formula	symmetry	system	method	remark	result
amorphous SiO2 with 4.1 OH per nm²	-	reaction CCTBA → Co2(CO)5(C6H10)* + CO (CCTBA = dicobalt hexacarbonyl tert-butylacetylene), 1.45 nm² cell	optB88-vdW//r2SCAN+rVV10	r2SCAN+rVV10 missed its lab check on barriers; a lower path may exist; one patch of a glass that a learned potential made; the saddle may be that of another motion; the slab has a lower form	activation energy Ea referenced to the adsorbed state 1.71 eV; ΔETS (vs. separated reactants) 0.35 eV
As substituting for Si at the Σ13 (510)[001] symmetric tilt grain boundary in diamond-cubic Si	-	substituting on the most open Si site, charge +1, one solute atom per 1.51 nm²	r²SCAN	not checked against measurements; no finite-size charge correction	energy change on moving the solute from a substitutional site in bulk Si to the segregation site 0.02 eV
a-In-Ga-O (cation ratio In:Ga = 1:1)	-	O atom (bonded to 3 In and 1 Ga; 3.16 Å from the defect) at an O vacancy holding one H (charge +1; as H on metal; the missing O was bonded to 1 In and 3 Ga; nearest metals Ga at 1.8 Å, In at 2.0 Å, Ga at 2.5 Å, Ga at 2.7 Å and Ga at 3.0 Å)	r²SCAN	not checked against measurements; a learned potential made the glass; without the cell's charged background, about 0.2 eV higher per unit of positive charge; with the core hole its sign may differ	initial-state ΔBE(O 1s) vs. the O mean in the defect-free film 0.36 eV; O 1s binding energy shift in the initial-state approximation, relative to the same atom without the defect -0.08 eV
a-TiO2 slab with 4.1 surface OH per nm²	-	reaction MoO2Br2 → MoO2Br* + Br*, 1.46 nm² supercell	r2SCAN+rVV10	not checked against measurements; one patch of a glass that a learned potential made	reaction energy from the separated reactants to the adsorbed products -1.14 eV
free pair of neutral lithium and silver atoms	-	lowest electronic state identified	scalar-relativistic r2SCAN	-	HOMO level at 0.1 Å separation -4.14 eV; HOMO level at 0.125 Å separation -4.10 eV; HOMO level at 0.15 Å separation -4.08 eV; HOMO level at 0.2 Å separation -4.04 eV; HOMO level at 0.25 Å separation -3.81 eV; HOMO level at 0.3 Å separation -3.97 eV
As substituting for one Ni atom at a depth of 2.1 Å in Al/Ni-terminated NiAl(110)	-	-	BEEF-vdW on rescaled rev-vdW-DF2 geometries	the same calculation in rev-vdW-DF2 missed its lab check on pure metals; metastable, as a structure with a displaced host atom lies lower	E_sub (As from AsH3(g) − 3/2 H2(g), Ni to FM bulk Ni) 1.42 eV; segregation energy relative to the equivalent site 4.2 Å below the surface (negative if this site is favored) -0.60 eV
adsorbed NH + adsorbed O → adsorbed OH + adsorbed N over Co(0001)	-	-	harmonic transition-state theory on optB88-vdW//rev-vdW-DF2	the same calculation in rev-vdW-DF2 missed its lab check on barriers	log10 of the forward rate constant in s⁻¹ at 200 °C, per site at unit coverages -1.1; log10 of the forward rate constant in s⁻¹ at 300 °C, per site at unit coverages 1.4; log10 of the forward rate constant in s⁻¹ at 400 °C, per site at unit coverages 3.1; base-10 logarithm of the per-site reverse rate constant in s⁻¹ at 300 °C and unit coverages 4.4
clean (0001) surface of ruthenium	-	reaction [C3H7O]* + Hf(NMe2)4 → NMe2* + [C3H7O]Hf(NMe2)3 (Hf(NMe2)4 = tetrakis(dimethylamido)hafnium) at a full inhibitor layer of isopropanol (bound by iPrOH → C3H7O* + ½ H2; 3.8 per nm²), less one molecule per cell,, 1.57 nm² supercell	rev-vdW-DF2//r2SCAN+rVV10	not checked against measurements; from a constrained structure, not a true saddle; the top may be a constrained point on the way into the layer	ΔETS (vs. separated reactants) 0.08 eV
amorphous In-Ga-Zn oxide (In:Ga:Zn = 4:1:1)	-	O atom (bonded to 4 In; to 3 In without the defect; 2.64 Å from the defect) at interstitial H (charge -1; as H on metal; nearest metals In at 1.9 Å, Zn at 2.0 Å, In at 2.0 Å, Ga at 3.2 Å and In at 3.5 Å)	r²SCAN	such values missed their lab check; a learned potential made the glass; usually not the lowest form at this charge	C_Q(¹⁷O) 1.27 MHz; EFG asymmetry parameter η 0.68
additional La atom in organosilicate glass (SiCOH) with a 25% fraction of CH2 bridging groups	-	in the +1 charge state, mean over the most stable site of each cell	r²SCAN	this method missed its lab check; the glass is a bond-switching model	minimum interatomic distance to La 2.11 Å
elementary step MoCl5* + SiI3* → MoCl4* + SiClI3* on Si-terminated tetragonal MoSi2(112)	-	-	rev-vdW-DF2	this method puts whole depositions too far uphill; an adsorbate has partly split	reaction energy with each species adsorbed separately -0.16 eV
an extra Ge atom in amorphous Si3N4	-	mean over cells' lowest sites	r2SCAN+rVV10 on r2SCAN geometries	not checked against measurements; a learned potential made the glass; the guest binds to a flaw of the glass in some cells	(2+/0) thermodynamic transition level above the valence band edge 1.24 eV
pristine molybdenum (110) substrate	-	surface Mo atom (bonded to 10 Mo, and to C and Ru of the adsorbate; 0.1 Å above the adsorbate-free surface's top heavy atom; one of 2 alike) beside the adsorbed product of the step Ru(dmbd)(CO)3 → Ru(dmbd)(CO)2* + CO* (dmbd = 2,3-dimethylbutadiene), surface coverage 0.89 nm⁻²	PBEsol ΔSCF on r2SCAN+rVV10 geometries	its lab check passed, but had no case like this; the product may have lower forms	Mo 3d5/2 binding energy (referenced to the Fermi level, calibrated to one measured line) 227.87 eV; Mo 3d5/2 binding energy shift relative to the substrate peak -0.03 eV
one additional Al atom in a densified amorphous SiO2 network	-	averaged over the lowest-energy site in each cell	HSE06 on r2SCAN geometries	not checked against measurements; the glass is a bond-switching model	(3+/1+) thermodynamic transition level above the valence band edge 2.77 eV; (1+/0) thermodynamic transition level above the valence band edge 5.28 eV
bare W(110)	-	reaction HfCpCl3 → Hf(C5H5)Cl2* + Cl* (HfCpCl3 = trichloro(cyclopentadienyl)hafnium) at a full inhibitor layer of bis(dimethylamino)dimethylsilane (bound by SiMe2(NMe2)2 → SiC4H12N* + C2H6N*; 1.3 per nm²), 1.48 nm² cell, gas at 10 Pa	transition-state theory on rev-vdW-DF2//r2SCAN+rVV10	not checked against measurements; the product can fall back, so it assumes a further step that takes 1 s; with estimated vibrations	log10 of the net rate per site in s⁻¹ at 150 °C, for this reaction in the absence of competing ones -22.8; log10 of the net rate per site in s⁻¹ at 250 °C, for this reaction in the absence of competing ones -21.3; log10 of the net rate per site in s⁻¹ at 350 °C, for this reaction in the absence of competing ones -20.3
Si-doped, O-deficient polar orthorhombic Pca2_1 HfO2 with Si on 6.25% of cation sites and uncompensated vacancies on 3.12% of O sites	-	stress-free, single Hf30Si2O62 special quasirandom structure, collective polarization reversal through the nonpolar tetragonal intermediate	LDA	not checked against measurements; the tetragonal structure is distorted	polarization switching barrier 76.8 meV per formula unit; energy of the switched state relative to the initial state, with the dopant sites unchanged 47.1 meV per formula unit; half of the polarisation reversal 2P_s along the c-axis 50.0 μC cm⁻²
low-density a-InGaZnO4 (ρ = 5.24 g/cm³)	-	O atom (bonded to 3 In; 3.32 Å from the defect) at an O vacancy (charge 0; the missing O was bonded to 1 In and 2 Zn; nearest metals Zn at 1.6 Å, In at 1.8 Å, Zn at 2.1 Å, Zn at 3.8 Å and In at 4.0 Å)	LAK on r2SCAN geometries	such values missed their lab check; a learned potential made the glass	C_Q(¹⁷O) 3.82 MHz
amorphous phase of In-Ga-Zn-O with 5:1:3 cation stoichiometry	-	In atom (bonded to 4 O; to 5 O without the defect; 2.53 Å from the defect) at an O vacancy (charge 0; the missing O was bonded to 4 In; nearest metals In at 1.8 Å, In at 2.2 Å, In at 2.3 Å, In at 2.5 Å and In at 3.7 Å)	HSE06 on r2SCAN geometries	such values missed their lab check, which had only other elements; a learned potential made the glass	¹¹⁵In nuclear quadrupole coupling constant (C_Q) 329 MHz
the gas-phase reaction Si(CH3)3(NHSi(CH3)3) + cyclo[OSiH2OSiH2] → Si(CH3)3(NHSiH2OSiH2OSi(CH3)3)	-	second reactant: a molecular model of a siloxane ring of two Si; surface modeled: silica	transition-state theory with Eckart tunneling on PW6B95-D3(BJ)//ωB97X-D3(BJ)	not checked against measurements	log10 of the high-pressure-limit rate constant (cm³ molecule⁻¹ s⁻¹) at 100 °C -21.9; log10 of the high-pressure-limit rate constant (cm³ molecule⁻¹ s⁻¹) at 200 °C -20.8; log10 of the high-pressure-limit rate constant (cm³ molecule⁻¹ s⁻¹) at 300 °C -20.1; log10 of the high-pressure-limit rate constant (cm³ molecule⁻¹ s⁻¹) at 400 °C -19.5
reaction NH3* + F* → NH2* + HF* on Si-terminated C54-TiSi2(111)	-	-	rev-vdW-DF2	not checked against measurements	reaction energy with each species adsorbed separately 0.84 eV
amorphous phase of In-Ga-Zn-O with 2:3:1 cation stoichiometry	-	O atom (bonded to 2 In, 1 Ga and 1 Zn at 1.86 to 2.30 Å), defect-free quenched configuration #1	LAK on r2SCAN geometries	such values missed their lab check; a learned potential made the glass	C_Q(¹⁷O) -1.20 MHz
Hf0.5Zr0.5O2 with the monoclinic P21/c structure and 3.12% cationic substitution by Ge	-	relaxed lattice parameters and positions (zero stress), one Zr16Hf15GeO64 SQS, no configurational averaging	r2SCAN+rVV10	-	monoclinic angle β 99.0 deg; volume per cation 34.59 Å³
silicon carbide	#216	coherent (111) twin boundary, rotation-type twin, free-carrier density 2×10²⁰ h⁺/cm³	HSE06 on r2SCAN geometries	not checked against measurements; the cell has little or no gap	fault energy per unit area -7.3 mJ/m²
sigma-5 (310)[001] symmetric tilt grain boundary in fcc Rh with C impurity	-	A = 0.91 nm² per solute	RPBE	the same calculation in r2SCAN missed its lab check	minimum segregation energy over all sites, relative to an interstitial site in bulk Rh (negative if bound) -0.71 eV
electron-induced dipolar dissociation of gaseous WCl(NH2) into Cl⁻ and W(NH2)⁺	-	-	B2GP-PLYP-D3(BJ)//ωB97X-D3(BJ)	not checked against measurements; a ground state's spin is unsure	thermodynamic threshold energy at 0 K 7.94 eV
monoclinic hafnia	-	Re_{Hf}, M_tot = 3 μ_B at q = -2, M_tot = 2 μ_B at q = -3, metastable state at q = -3	HSE06	one charge is never the lowest (negative U); the spin is unsure; such barriers missed their lab check, and real ones can be far lower	classical electron capture barrier at charge -2 from the configuration coordinate diagram 0.14 eV; Marcus activation energy for electron capture by the defect in charge state -2 0.14 eV
free pair of neutral nitrogen and scandium atoms	-	b = 0 trajectory on the lowest electronic state found, as a function of relative translational energy	scalar-relativistic MP2	not checked against measurements; the basis may hold a barely bound electron too tightly	closest-approach distance at 300 eV 0.544 Å
dissociative electron ionisation of isolated SiCl2(OH)2 (products: SiCl2(OH), OH⁺, 2 e⁻)	-	-	B2GP-PLYP-D3(BJ)//ωB97X-D3(BJ)	not checked against measurements	thermodynamic threshold energy at 0 K 18.53 eV
SiI4 on the mixed cobalt/silicon-terminated CoSi (100) surface	-	-	optB88-vdW//rev-vdW-DF2	the same calculation in rev-vdW-DF2 missed its lab check on binding energies; an adsorbate has partly split	ΔG_ads (harmonic approximation, 200 °C, 10 Pa) -2.18 eV; ΔG_ads (harmonic approximation, 300 °C, 10 Pa) -1.92 eV; ΔG_ads (harmonic approximation, 400 °C, 10 Pa) -1.67 eV
gas-phase reaction ZnMeI → ZnI + Me	-	-	a collision-limit estimate on ωB97M-V//PBE0-D3(BJ)	not checked against measurements	upper-limit estimate of log10(k∞ / s⁻¹) at T = 200 °C -15.5; upper-limit estimate of log10(k∞ / s⁻¹) at T = 300 °C -9.6; upper-limit estimate of log10(k∞ / s⁻¹) at T = 400 °C -5.5
Al_i in amorphous WN	-	initial guess: largest voids, structure relaxed, mean across sites	r²SCAN	not checked against measurements; a learned potential made the glass	solution energy referenced to bulk Al -0.79 eV
bimolecular oxidative-addition reaction between IrCl3(g) and H2(g) producing IrH2Cl3(g)	-	-	PBE0-D3(BJ)//ωB97X-D3(BJ)	the same calculation in ωB97M-V missed its lab check on activation energies; a lower saddle may exist; strong spin-orbit coupling is left out	H(TS) − H(separated reactants) at 298 K for triplet step 2 of 2 -27.1 kJ mol⁻¹